First-principles data

## a-SiO2 (4.1 OH/nm²), band of the twist of CH2 bonded to two C (mixed with the rock of CH3 bonded to C; bend of CH bonded to two C and Ru; one mode per cell) at the reacting site before the step O-H* + O-Ru(EtCp)* → (O)2Ru* + EtCpH (earlier: Ru(EtCp)(dmpd) binds at O-H and loses dmpd as Hdmpd; dmpd = 2,4-dimethylpentadienyl), supercell cross-section 1.5 nm²
DFT (PBEsol) results
remark: such values missed their lab check in r2SCAN+rVV10; one small patch, and a learned potential made the glass
ω_harm: 1233 1/cm

## a-In-Ga-O (cation ratio In:Ga = 2:1), In atom (bonded to 5 O; 3.21 Å from the defect) at an O vacancy holding one H (charge -1; as H on metal; the missing O was bonded to 2 In and 1 Ga; nearest metals Ga at 1.9 Å, In at 2.1 Å, In at 2.3 Å, In at 3.2 Å and Ga at 3.3 Å)
LAK on r2SCAN geometries results
remark: such values missed their lab check, which had only other elements; a learned potential made the glass; metals trap two of the electrons, and in HSE06 such forms are almost never as stable as charge +1
¹¹⁵In NQCC (C_Q): -165 MHz

## bond-breaking step CH3CH(CH3)OH* → CH3CH(CH3)O* + hydrogen adatom on molybdenum (110) with a preadsorbed CO density of 10.7 nm⁻², cell cross-section 1.12 nm^2
rev-vdW-DF2 results
breaking O-H bond distance at the TS: 1.36 Å
ν_imag of the transition state (magnitude, slab frozen): 1244 1/cm
Bader charge on the adsorbate in the transition state (net): -0.27 e
ZPE difference between transition state and initial state: -0.16 eV

## In_6 cluster on β-Si3N4(10-10) with 4.5 NH2 and 4.5 NH groups per nm², unreacted adsorbed state
r2SCAN+rVV10 results
remark: this method missed its lab check; the flat form may be barely stable, or a saddle; the flat form isn't level
relative energy of the upright or heaped isomer with respect to the flat-lying isomer: -1.07 eV

## Cd-doped AlP (F-43m, 6.25% of Al sites substituted, 1.5×10²¹ cm⁻³), without spin-orbit coupling, periodic arrangement of neutral dopant atoms, undoped bulk r2SCAN cell dimensions
DFT (r2SCAN) results
remark: not checked against measurements
shift of the valence band maximum on doping, referenced to the host atomic cores: 0.223 eV
valence-band-edge spectral weight after doping: 77 %
percentage contribution of cadmium to the valence band maximum (VBM): 7.3 %
shift of the conduction band minimum on doping, referenced to the host atomic cores: 0.117 eV
remaining spectral weight at the bottom of the conduction band: 96 %
Cd contribution to the conduction band minimum: 3.3 %

## reactant complex (RC) for the ligand-exchange reaction Al(C2H5)2Cl + Zn(C2H5)2 → Al(C2H5)3 + Zn(C2H5)Cl in the gas phase, singlet state
ωB97X-D3(BJ) results
S − ΣS(free reactants) at 298 K, 1 bar: -194.8 J/(mol K)
bond length d_Al–Zn of the additional bond between the two reacting species: 2.47 Å
Mayer bond order for the additional inter-reactant Al-Zn bond: 0.16
bond length d_C–Zn of the additional bond between the two reacting species: 2.25 Å
Mayer bond order for the additional inter-reactant C-Zn bond: 0.35
sum of Hirshfeld atomic charges Σq over the fragment from reactant 1: -0.17 e

## MgO (Fm-3m), N on O's site next to a vacancy of Mg, charge -1, spin 1, about C2v symmetry, nucleus: Mg with 5 O at 2.03 to 2.15 Å and 1 N at 2.19 Å, 2.19 Å from the atom with the most spin, mean of 4 alike
r2SCAN on HSE06 geometries results
remark: the isotropic part lacks core polarization
isotropic hyperfine constant a(²⁵Mg): 1.75 MHz
anisotropic ²⁵Mg hyperfine coupling constant b (A∥ = a + 2b): -0.50 MHz

## AlN(10-10) (clean surface), C atom (in C12H10Co2O6; bonded to H, 2 C and 2 Co) of reacted dicobalt hexacarbonyl tert-butylacetylene (rearranged), 0.59 nm⁻² coverage
r2SCAN ΔSCF on r2SCAN+rVV10 geometries results
remark: not checked against measurements; other products may be lower
initial-state part of the C 1s shift (relative to C bonded to H, C and 2 Co in gaseous CCTBA): 0.92 eV

## otherwise clean Si(001)-2×1, band of the bend of CH bonded to three Si (2 modes per cell) at the reacting site before the step Cl* + H* → HCl(g) (at the two atoms of one dimer (Si-Cl and C-H)), 2.4 nm² cell
r2SCAN+rVV10 results
min. harmonic freq. in the band: 959 1/cm
ω_harm (highest mode of the band): 964 1/cm

## O vacancy near the Si(001)/SiO2 boundary (model no. 2), 1.4 Å into the a-SiO2 from interface 1
hybrid DFT (HSE06) results
remark: one site in one model; shallow levels aren't counted
stable charge state throughout the Si band gap: 0.00 e

## monoclinic hafnia (No. 14), vacancy-Sc pair (V(O)–Sc(Hf)), 3-coordinate O site, mean O–Hf bond length 2.08 Å, spin-only moments 1 μB (charge 0) and 0 μB (charge -1), charge -1 in a higher-lying local minimum
HISS results
remark: such values missed their lab check
relaxation energy in charge state 0, from the equilibrium geometry of charge state -1: 1.08 eV
S (q = 0, from the q = -1 geometry): 30
effective vibrational energy ħΩ of the charge 0 state along the 0/-1 configuration coordinate: 30 meV
relaxation energy in charge state -1, from the equilibrium geometry of charge state 0: 1.00 eV
S (q = -1, from the q = 0 geometry): 28
effective vibrational energy ħΩ of the charge -1 state along the 0/-1 configuration coordinate: 29 meV

## vacancy-compensated La-doped Hf0.25Zr0.75O2 (monoclinic, P21/c) with 12.5% La on cation sites and 3.12% vacancies on O sites, zero external stress, random alloy modelled by one Zr21Hf7La4O62 SQS
HSE06 on r2SCAN+rVV10 geometries results
remark: not checked against measurements; the polar phase is strongly distorted
highest occupied level relative to that of the polar Pca2_1 phase, aligned at the anions: -0.10 eV
conduction band edge relative to that of the polar Pca21 phase, with levels aligned at the anions: -0.14 eV

## inward diffusion of O at the Mo/Si-terminated tetragonal MoSi2(110) surface, the most weakly bound atom of an adsorbed layer of 5.6 O atoms/nm² (3 per cell), with the others left on the surface, from its most stable site on the surface to that up to 2.15 Å deep
r2SCAN+rVV10 on rescaled rev-vdW-DF2 geometries results
remark: not checked against measurements; the saddle leads to a state with another adatom moved
effective barrier for the overall process, ZPE not included: 2.12 eV

## amorphous 1:1:2 indium-gallium-zinc oxide, In atom (neighbours O at 2.02, 2.03, 2.09 and 2.13 Å; nearest metal Zn at 3.19 Å; 5.48 Å from the defect) at an O vacancy with one H 3.4 Å away (charge 0; as H on metal; the missing O was bonded to 1 Ga and 3 Zn; the metals nearest to the vacant site are Zn at 1.8 Å, Ga at 1.8 Å, Zn at 2.9 Å, Zn at 3.4 Å and Zn at 3.4 Å)
DFT (r2SCAN) results
remark: not checked against measurements; a learned potential made the glass; this method's Ga and In couplings were 30 to 70% too small in two measured radicals; the isotropic part lacks core polarization; this form is never the stable one in HSE06
isotropic ¹¹⁵In HFCC: 44.4 MHz
principal ¹¹⁵In hyperfine coupling constant of least magnitude: 42.6 MHz
A_mid(¹¹⁵In) (hyperfine principal value of intermediate magnitude): 42.9 MHz
largest-magnitude principal value of the ¹¹⁵In hyperfine tensor: 47.9 MHz

## Al(dmap)I2 adsorbed on Al-terminated NiAl(100), dmap: 1-dimethylamino-2-propoxide
detailed balance with unit sticking on r2SCAN+rVV10//rev-vdW-DF2 results
remark: the same calculation in rev-vdW-DF2 missed its lab check on binding energies; some starts fell apart, so it may be short-lived
desorption rate constant at 200 °C, log10(k/s⁻¹): -13.5
desorption rate constant at 300 °C, log10(k/s⁻¹): -7.9
desorption rate constant at 400 °C, log10(k/s⁻¹): -3.9

## SiH3N(CH3)2* → N(CH3)2* + SiH3* over CsCl-type RuSi(110) terminated by Ru and Si, Si precoverage 14.4 nm⁻², cell cross-section 0.97 nm^2
rev-vdW-DF2 results
remark: this method missed its lab check on clean surfaces' barriers
ETS − EIS, with the adsorbed reactant as initial state: 0.50 eV
transition-state energy relative to the gas-phase reactant: -0.18 eV

## MFM capacitor at V = 0 (film: Pca21 Hf0.5Zr0.5O2 (111), both electrodes: Ru (0001)), 6 cation planes thick, ordered alloy, hcp Ru strained to fit the film, single domain, polarization counted from cubic fluorite, with Ga in place of all the outermost cations and 1/2 O removed for each outermost cation at its top interface, polarized toward the top interface, at the interface that the polarization points away from
r2SCAN+rVV10 results
remark: not checked against measurements; an interface reacted
areal density of Hf(film)–Ru(electrode) contacts: 15.5 per nm²
shortest distance from a film hafnium atom to an electrode ruthenium atom: 3.01 Å
average Hf(film)–Ru(electrode) bond length: 3.43 Å

## isolated slab with 8 metal-atom layers built from bulk P21/c Hf0.5Zr0.5O2 in the (110) orientation, cations ordered in alternating Hf and Zr planes, 3 NH3 per surface, in-plane cell area 38 Å²
r2SCAN+rVV10 results
remark: not checked against measurements; some molecules are loosely bound and turn easily; sensitive to the arrangement of H
avg. cation Bader charge, cation layer no. 1 from higher-vacuum-level surface: 2.62 e
avg. cation Bader charge, cation layer no. 2 from higher-vacuum-level surface: 2.66 e
avg. cation Bader charge, cation layer no. 3 from higher-vacuum-level surface: 2.66 e
avg. cation Bader charge, cation layer no. 4 from higher-vacuum-level surface: 2.66 e
avg. cation Bader charge, cation layer no. 5 from higher-vacuum-level surface: 2.66 e
avg. cation Bader charge, cation layer no. 6 from higher-vacuum-level surface: 2.66 e

## reaction Si2H6* + Br* → SiH3SiH2* + HBr* on Si-terminated Mo3Si(110) precovered with 7.4 Br per nm², cell cross-section 1.35 nm^2
harmonic transition-state theory on r2SCAN+rVV10//rev-vdW-DF2 results
remark: the same calculation in rev-vdW-DF2 missed its lab check on clean surfaces' barriers; the layer rearranges into a higher form than its reference, and a lower one may exist; an adsorbed state may be short-lived; the barrier may be too low, as DFT didn't follow the whole path
log10 of the backward rate constant in site⁻¹ s⁻¹ at 300 °C and unit coverages: 2.3

## bare Ta(110), C atom (bonded to H and 2 O, and to Ta of the surface) of intact adsorbed HCOOH, coverage 0.81 per nm²
r2SCAN ΔSCF on r2SCAN+rVV10 geometries results
EB(C 1s) (EF = 0, calibrated to one experimental line): 287.03 eV

## surface-hydroxylated anatase TiO2(001) (4.7 OH_t/nm²), surface Ti atom (bonded to 4 O, and to O of the adsorbate; 1.4 Å below the adsorbate-free surface's top heavy atom) beside adsorbed atomic O, 0.78 nm⁻² coverage
HSE06 ΔSCF on r2SCAN+rVV10 geometries results
remark: the real surface's full reconstruction is left out; a bond of the surface opens; less sure for a transition metal in a compound
XPS chemical shift of Ti 2p3/2 from the substrate component: -0.52 eV

## NbAl3 (I4/mmm), Pd on Nb's site
PBEsol on r2SCAN geometries results
remark: not checked against measurements
heat of solution of palladium (references: bulk Pd and bulk Nb): 0.49 eV

## hydroxylated β-Ga2O3(010), with 5.8 terminal OH and 5.8 bridging OH per nm², Mg atom (in C5H5Mg; bonded to 5 C, and to 3 O of the surface) of the adsorbed product of the step O-H* + MgCp2 → O-Mg(C5H5)* + CpH, coverage 0.73 per nm²
PBEsol ΔSCF on r2SCAN+rVV10 geometries results
remark: not checked against measurements; the product may have lower forms
core-level Mg 2p3/2 binding-energy shift relative to Mg bonded to 10 C in gaseous MgCp2: -1.45 eV

## zinc blende gallium(III) arsenide, Si-N pair (Si(As)–N(As)), charge -1, Cs symmetry, local vibrational mode: the 4th highest of 6
DFT (r2SCAN) results
harmonic vibrational wavenumber: 395 1/cm
harmonic wavenumber for ²⁸Si → ³⁰Si isotopic substitution at the Si atom of the defect: 384 1/cm